Calculated properties

Crystal & Space group & Functional & Remark & Magnetic moment per atom [μ_B/atom] \\
\hline
ordered Sn0.75Ge0.25Te & R3m & r²SCAN+rVV10 & - & 0.00 \\
La2Ge3Te5Se5 & Pmn21 & r²SCAN+rVV10 & - & 0.00 \\
Li2Nb5Pd & P4mm & r2SCAN & - & 0.00 \\
RuTeS & P213 & r²SCAN+rVV10 & - & 0.00 \\
Bi2Ru2O7 pyrochlore & - & r2SCAN & - & 0.00 \\
Li3GaF6 & P21/c & r²SCAN+D4 & - & 0.00 \\
BaTiO3 & Cmc21 & r2SCAN & - & 0.00 \\
TiGeWO6 & Cc & r²SCANh & - & 0.00 \\
Cu15In4CrS20 & I-4 & r²SCAN+rVV10 & - & 0.00 \\
C14 Laves phase ScTc2 & P63/mmc & r2SCAN & - & 0.00 \\
Mg2GeSe3 & Imm2 & r²SCAN+rVV10 & - & 0.00 \\
ordered In0.4Al0.6Sb & C2 & r²SCAN+rVV10 & - & 0.00 \\
InZrSe2S & P-3m1 & r²SCAN+D3 & - & 0.00 \\
Ta2VRe2 & P4/mmm & r2SCAN & - & 0.00 \\
KAgTa2Si4O14 & Pc & HSEsol & - & 0.00 \\
TcMn3Si4 & R3 & r2SCAN & - & 0.95 \\
Zr7N6F2 & P-3m1 & r2SCAN & - & 0.00 \\
La2MgSi2S2 & R-3m & PBEsol & - & 0.00 \\
HgCdBe2Te4 & I-42m & r2SCAN & - & 0.00 \\
CdB4N4 & P-6m2 & r2SCAN & - & 0.00 \\
V2Os7C & R3m & r2SCAN & - & 0.00 \\
TmZr2Pt2AgSn3 & P3m1 & r²SCAN+rVV10 & 4f moments left out & 0.00 \\
Ti3N2Se & P-6m2 & r2SCAN & - & 0.00 \\
Zn3BeS4 & R3m & r2SCAN & - & 0.00 \\
Sc3GaO & Pm-3m & PBEsol & - & 0.00 \\
Zr2Al5Si & P21/m & r2SCAN & - & 0.00 \\
Ca3Mg2Al4Si4P2 & C2/m & r2SCAN & - & 0.00 \\
SrZn2As2 & P-3m1 & r2SCAN & - & 0.00 \\
AgFeGe2O6 & C2/c & r²SCAN+U & - & 0.00 \\
NdB2C & Pbam & r2SCAN & 4f moments left out & 0.00 \\
Ga2As2HBr & R3m & HSE06+D3 & - & 0.00 \\
LiLu2Mg2AsS4 & C2/m & r2SCAN & - & 0.00 \\